DFT results

Task: estimate the rev-vdW-DF2 result for the band of the Si-O stretch of OH bonded to Si (mixed with the motion of the slab's own bonds; one mode per cell) at the reacting site before the step O-HfCl3* + H2S → O-HfCl2(SH)* + HCl (earlier: HfCl4 binds at O-H and loses Cl as HCl) on α-cristobalite SiO2(101) with 4.9 single silanols per nm² (1.6 nm² cell) (remark: such values missed their lab check in r2SCAN+rVV10).
Answer: harmonic vibrational frequency 946 1/cm